DFT results

We ran RPBE on rescaled r2SCAN geometries on a free-standing 1.12 nm thick (101) film of CuAl2 (I4/mcm) (18 atomic layers, both faces Al-terminated and cut 0.34 Å above the next Cu layer, with 4.3 O atoms/nm² adsorbed in an ordered layer on the top face, 300 K, current along [010]) (remark: not checked against measurements) and found that its ballistic conductance per unit width at E − EF = -0.2 eV is 6.92 G₀/nm, its ballistic conductance per unit width at E − EF = -0.1 eV is 7.36 G₀/nm, its ballistic conductance per unit width at E − EF = +0.1 eV is 7.47 G₀/nm and its ballistic conductance per unit width at E − EF = +0.2 eV is 7.26 G₀/nm.

When a freestanding 0.66 nm (110) film of Os2Al3 (I4/mmm) (3 atomic layers thick, [1-1-1] transport direction, T = 300 K) is calculated with PBEsol + non-self-consistent spin-orbit coupling on rescaled r2SCAN geometries (remark: not checked against measurements), the ballistic conductance per unit width at E − EF = -0.2 eV is 3.70 G₀/nm, the ballistic conductance per unit width at E − EF = -0.1 eV is 4.74 G₀/nm, the ballistic conductance per unit width at E − EF = +0.1 eV is 3.57 G₀/nm and the ballistic conductance per unit width at E − EF = +0.2 eV is 3.12 G₀/nm.

When a freestanding 0.43 nm (10-10) film of Cu2Al3 (P-3m1) (4 atomic layers, Al-terminated on both sides, T = 300 K, transport along [0001]) is calculated with RPBE on rescaled r2SCAN geometries (remark: not checked against measurements), the ballistic conductance per unit width G/W is 4.36 G₀/nm, the ballistic Landauer conductance per cross-sectional area G/A is 0.779 ×10¹⁵ S/m², the ballistic conductance per unit area relative to bulk is 1.27 and the σ/σ_bulk in the constant relaxation time approximation with τ = τ_bulk is 1.33.

When a freestanding 1.14 nm (001) film of TaP (I41md) (thickness: 8 atomic layers, termination: asymmetric (Ta on top), top-side adsorbate: ordered Cl at 9 atoms/nm², temperature: 300 K, transport axis: in-plane <100> with the higher conductance) is calculated with PBEsol + non-self-consistent spin-orbit coupling on rescaled r2SCAN geometries (remark: not checked against measurements), the ballistic conductance per unit width G/W is 6.88 G₀/nm, the ballistic Landauer conductance per cross-sectional area G/A is 0.471 ×10¹⁵ S/m², the ballistic conductance per unit area relative to bulk is 13.2 and the σ/σ_bulk in the constant relaxation time approximation with τ = τ_bulk is 12.5.

We ran PBEsol on rescaled r2SCAN geometries on a freestanding 0.5 nm (100) film of AuAl2 (Fm-3m) (3 atomic layers, Al-terminated on both sides, T = 300 K, transport along [001]) (remark: not checked against measurements) and found that its ballistic conductance per unit width G/W is 6.95 G₀/nm, its ballistic Landauer conductance per cross-sectional area G/A is 1.08 ×10¹⁵ S/m², its ballistic conductance per unit area relative to bulk is 1.45 and its σ/σ_bulk in the constant relaxation time approximation with τ = τ_bulk is 1.26.

We ran r2SCAN on a free-standing 1.27 nm thick (110) film of Al3Zr (I4/mmm) (D023 structure, 9 atomic layers, both faces Al-terminated, 300 K, current along [1-10]) (remark: not checked against measurements) and found that its ballistic conductance per unit width G/W is 4.03 G₀/nm, its ballistic Landauer conductance per cross-sectional area G/A is 0.246 ×10¹⁵ S/m², its ballistic conductance per unit area relative to bulk is 0.572 and its σ/σ_bulk in the constant relaxation time approximation with τ = τ_bulk is 0.327.

We ran RPBE on rescaled PBEsol geometries on a freestanding 2.38 nm (0001) film of Co (P63/mmc) (12 atomic layers thick, [1-100] transport direction, T = 300 K) (remark: not checked against measurements) and found that its ballistic conductance per unit width at E − EF = -0.2 eV is 32.1 G₀/nm, its ballistic conductance per unit width at E − EF = -0.1 eV is 32.2 G₀/nm, its ballistic conductance per unit width at E − EF = +0.1 eV is 33.9 G₀/nm and its ballistic conductance per unit width at E − EF = +0.2 eV is 36.0 G₀/nm.

We ran RPBE on rescaled r2SCAN geometries on a freestanding 0.92 nm (100) film of Mo3Si (Pm-3n) (7 atomic layers thick, two Mo/Si-terminated surfaces, T = 300 K, current parallel to the more resistive in-plane <100> axis) (remark: not checked against measurements) and found that its ballistic conductance per unit width G/W is 8.45 G₀/nm, its ballistic Landauer conductance per cross-sectional area G/A is 0.709 ×10¹⁵ S/m², its ballistic conductance per unit area relative to bulk is 0.882 and its σ/σ_bulk in the constant relaxation time approximation with τ = τ_bulk is 0.579.

We ran RPBE on rescaled r2SCAN geometries on a free-standing 0.98 nm thick (0001) film of Ta2N (P-3m1) (6 atomic layers, both faces Ta-terminated and cut 1.26 Å above the next N layer, 300 K, current along [11-20]) (remark: not checked against measurements) and found that its ballistic conductance per unit width G/W is 7.64 G₀/nm, its ballistic Landauer conductance per cross-sectional area G/A is 0.599 ×10¹⁵ S/m², its ballistic conductance per unit area relative to bulk is 0.882 and its σ/σ_bulk in the constant relaxation time approximation with τ = τ_bulk is 0.707.

When a freestanding 1.83 nm (110) film of TiAl (P4/mmm) (indices referred to the 4-atom cell, 13 layers, both surfaces Al-terminated, 300 K, current along [001]) is calculated with RPBE on rescaled r2SCAN geometries (remark: not checked against measurements; functionals differ widely on its moments), the ballistic conductance per unit width at E − EF = -0.2 eV is 14.3 G₀/nm, the ballistic conductance per unit width at E − EF = -0.1 eV is 14.2 G₀/nm, the ballistic conductance per unit width at E − EF = +0.1 eV is 14.6 G₀/nm and the ballistic conductance per unit width at E − EF = +0.2 eV is 15.4 G₀/nm.

We ran PBEsol on rescaled r2SCAN geometries on a freestanding 1.34 nm (0001) film of Re (P63/mmc) (6 atomic layers thick, [1-100] transport direction, T = 300 K) (remark: not checked against measurements) and found that its ballistic conductance per unit width G/W is 20.8 G₀/nm, its ballistic Landauer conductance per cross-sectional area G/A is 1.21 ×10¹⁵ S/m², its ballistic conductance per unit area relative to bulk is 1.04 and its σ/σ_bulk in the constant relaxation time approximation with τ = τ_bulk is 1.14.

We ran PBEsol on rescaled r2SCAN geometries on a free-standing 2.96 nm thick (101) film of Pt2Si (I4/mmm) (27 atomic layers, both faces Pt-terminated and cut 0.82 Å above the next Si layer, 300 K, current along [010]) (remark: not checked against measurements) and found that its ballistic conductance per unit width G/W is 15.3 G₀/nm, its ballistic Landauer conductance per cross-sectional area G/A is 0.401 ×10¹⁵ S/m², its ballistic conductance per unit area relative to bulk is 0.802 and its σ/σ_bulk in the constant relaxation time approximation with τ = τ_bulk is 0.636.

We ran RPBE on rescaled r2SCAN geometries on a freestanding 0.71 nm (0001) film of WC (P-6m2) (5 atomic planes, W termination on each side, ordered N adsorption on the top surface at 6.8 atoms nm⁻², [1-100] transport at 300 K) (remark: not checked against measurements) and found that its ballistic conductance per unit width at E − EF = -0.2 eV is 6.46 G₀/nm, its ballistic conductance per unit width at E − EF = -0.1 eV is 6.68 G₀/nm, its ballistic conductance per unit width at E − EF = +0.1 eV is 5.10 G₀/nm and its ballistic conductance per unit width at E − EF = +0.2 eV is 3.78 G₀/nm.

We ran PBEsol + non-self-consistent spin-orbit coupling on rescaled r2SCAN geometries on a freestanding 0.45 nm (100) film of HfN (Fm-3m) (2 atomic layers thick, [001] transport direction, T = 300 K) (remark: not checked against measurements) and found that its ballistic conductance per unit width G/W is 7.39 G₀/nm, its ballistic Landauer conductance per cross-sectional area G/A is 1.28 ×10¹⁵ S/m², its ballistic conductance per unit area relative to bulk is 1.22 and its σ/σ_bulk in the constant relaxation time approximation with τ = τ_bulk is 0.851.

We ran r2SCAN on a free-standing 0.8 nm thick (110) film of TiSi2 (Cmcm) (14 atomic layers, both faces Si-terminated and cut 0.40 Å above the next Si layer, 300 K, current along [001]) (remark: not checked against measurements) and found that its ballistic conductance per unit width at E − EF = -0.2 eV is 5.67 G₀/nm, its ballistic conductance per unit width at E − EF = -0.1 eV is 4.95 G₀/nm, its ballistic conductance per unit width at E − EF = +0.1 eV is 4.10 G₀/nm and its ballistic conductance per unit width at E − EF = +0.2 eV is 3.50 G₀/nm.

When a freestanding 0.78 nm (10-11) film of NbSi2 (P6222) (20-layer slab, Si-terminated on both sides, outermost Si–Si interlayer spacing 0.67 Å before relaxation, transport along [11-2-3] at 300 K) is calculated with PBEsol + non-self-consistent spin-orbit coupling on rescaled r2SCAN geometries (remark: not checked against measurements; partly reconstructed from the ideal cut), the ballistic conductance per unit width at E − EF = -0.2 eV is 2.46 G₀/nm, the ballistic conductance per unit width at E − EF = -0.1 eV is 1.52 G₀/nm, the ballistic conductance per unit width at E − EF = +0.1 eV is 2.28 G₀/nm and the ballistic conductance per unit width at E − EF = +0.2 eV is 2.70 G₀/nm.